Calculated properties

Formula; Symmetry; Case; Theory; Remark; Result
Cr13CoIr2; P4/mmm; -; GGA-PBEsol; doubtful; formation energy 0.05 eV/atom
C8H6F3NO; P-1; at 4.5 GPa; r2SCAN+D3(BJ); doubtful: two programs disagree under rVV10; longest distance from F to its first shell of neighbours 1.355 Å
RuPt3; P4/nmm; -; r²SCAN; -; volume 14.9 Å³/atom
C12H10CuN12; P-1; -; MACE-MPA-0 (machine-learned potential); doubtful: it includes the strain energy of another functional's geometry; formation energy -0.01 eV/atom
Sc2GeO4; R-3m; at 6 GPa; r²SCAN; -; volume 12.1 Å³/atom
BaSrZn6In; P-3m1; P-3m1 order with 100% unlike pairs; PET-OMat-S (machine-learned potential); -; "transverse speed of sound in a polycrystal 1.279 km/s; elastic Debye temperature 151.1 K"
Li2PtH6; Fm-3m; +2% uniaxial strain along [110]; HSE; -; "density 4.770 g/cm³; mean distance to the nearest neighbour 1.790 Å; shortest distance from H to its first shell of neighbours 1.630 Å; longest distance from H to its first shell of neighbours 1.630 Å; mean transverse strain -0.371 %"
ScCr4C4; I4/m; at 6 GPa; r²SCAN; -; change in volume -2.594 %